First-principles data

[r²SCAN molecular dynamics] initially clean asymmetric-dimer Si(100)-p(2×2) with Br added to a coverage of 6.8 × 10¹⁴ atoms/cm², recoil ejection of SiBr from the surface, 16.57 eV of recoil energy imparted along the outward normal to the entire SiBr moiety, attached via 3 Si–Si bonds with its Si lying 2.10 Å beneath the topmost atom, 1.18 nm² simulation cell, 0 K, single run: SiBr kinetic energy perpendicular to the surface at 9.59 fs = 15.62 eV, SiBr kinetic energy perpendicular to the surface at 19.66 fs = 13.50 eV, SiBr kinetic energy perpendicular to the surface at 30.09 fs = 11.24 eV, SiBr kinetic energy perpendicular to the surface at 42.84 fs = 9.84 eV, SiBr kinetic energy perpendicular to the surface at 54.34 fs = 9.00 eV, SiBr kinetic energy perpendicular to the surface at 66.46 fs = 8.18 eV